Calculated properties

When Au-197 Mossbauer data on Mg4Au2Ge (R-3m) is calculated with DFT-r2SCAN, the Au Mössbauer ΔEQ is 0.18 mm/s, the zz component of the Au electric-field-gradient tensor in its principal axis system is 1.69 ×10²¹ V/m² and the quadrupole asymmetry parameter for gold is 0.00.
When Cl incorporated on the O sublattice in tetragonal rutile SnO2 is calculated with r2SCAN with HSE06 band edges (remark: further charges may be stable), the E(+/0) - E_VBM is 2.81 eV. As measured, SnO2 (rutile, P42/mnm) has a defect level below the conduction band of 0.12 eV (for Cl, donor).
When interstitial Cl in amorphous LaAlO3 (mean over sites, Fermi level at the valence band's top, against Cl2 molecules) is calculated with DFT-HSE06 (remark: this method failed its lab check; a learned potential made the glass), the defect formation energy (q = 0) is 0.95 eV and the defect formation energy (q = -1) is 2.01 eV.
We ran DFT-r2SCAN on Ca2La2N3 (C2/m) and found that its 5d-projected electron count per La site in the occupied bands is 1.6, its occupied La 5d band center relative to the valence band maximum is -2.12 eV, its 4f-projected electron count per La site in the occupied bands is 0.2, its occupied La 4f band center relative to the valence band maximum is -1.66 eV, its 2p-projected electron count per N site in the occupied bands is 4.3 and its occupied N 2p band center relative to the valence band maximum is -1.90 eV.
We ran r2SCAN+U on MgMnSbO6 (P-31c) and found that its B/G is 4.07 and its transverse sound velocity is 2.58 km s⁻¹.
We ran DFT-r2SCAN on SmAgPb (P63mc) and found that its lowest bulk plasmon energy is 11.10 eV and its spectral width of the hyperbolic regime is 0.00 eV.
We ran r2SCAN with HSE06 band edges on a Ba antisite on the Zr site in Ruddlesden–Popper Ba3Zr2O7 (in the growth environment that most promotes this defect) (remark: further charges may be stable) and found that its charge-state 0 formation energy (EF at the VB maximum) is 4.25 eV and its charge-state -2 formation energy (EF at the VB maximum) is 7.43 eV.
We ran DFT-HSE06 on Cs3Cu2MnCl9 (P-3m1) and found that its theoretical Eg is 0.66 eV.
We ran DFT-r2SCAN on the 193Ir Mössbauer spectrum of Ti4IrPd (P4/mmm) and found that its Ir Mössbauer ΔEQ is -1.91 mm/s, its zz component of the Ir electric-field-gradient tensor in its principal axis system is -12.4 ×10²¹ V/m² and its quadrupole asymmetry parameter for iridium is 0.00.
We ran r2SCAN shifted to the HSE06 gap on CsNpOsO6 (Imma) and found that its direct contribution to the absorption coefficient at 589 nm is 22 per μm.
When Rh2GaAl8 (C2/m) is calculated with DFT-r2SCAN, the mean Bader charge on rhodium atoms is -4.35 e and the mean Bader charge on aluminum atoms is 1.39 e.
When Mn incorporated on the As sublattice in PbAs2O6 (P-31m) (in the growth environment that most promotes this defect) is calculated with r2SCAN with HSE06 band edges (remark: further charges may be stable), the charge-state 0 formation energy (EF at the VB maximum) is 1.30 eV.
We ran HSE06 + spin-orbit coupling on free carriers (electrons) in Ta3Ru5B2 (P4/mbm) and found that its thermopower S with 1e+21 carriers/cm³ at 900 K is -5 μV K⁻¹.
We ran r2SCAN + spin-orbit coupling on Hf2TaMn9 (R-3m) and found that its magnetic anisotropy constant K is 1.40 MJ/m³ and its magnetocrystalline anisotropy (MCA) is 0.17 meV per magnetic atom.
When RbSrRuO3 (C2/m) is calculated with r2SCAN + spin-orbit coupling, the orbital moment per Ru atom for M ∥ [0.02 0.01 1] is -0.028 Bohr magnetons and the orbital moment per Ru atom for M ∥ [1 0.77 0.41] is 0.102 Bohr magnetons.
We ran DFT-r2SCAN on Sc3Au4In (P4/mmm) and found that its zz component of the Au electric-field-gradient tensor in its principal axis system is -1.26 ×10²¹ V/m², its quadrupole asymmetry parameter for gold is 0.85, its magnitude of CQ(Au) is 16.7 MHz and its max. NQR freq. (Au) is 9.31 MHz.